SnCl4·5H2O in #15 by r2SCAN+rVV10 => conduction-band effective mass 0.85 m0
AuLaOS in #4 by r²SCAN => conduction-band effective mass 1.50 m0
KGdZnSe3 in Cmcm by r2SCAN+rVV10 => conduction-band effective mass 4.60 m0
gallium tungsten molybdenum oxide GaWMoO6 in #7 by r2SCAN+U => conduction-band effective mass 3.00 m0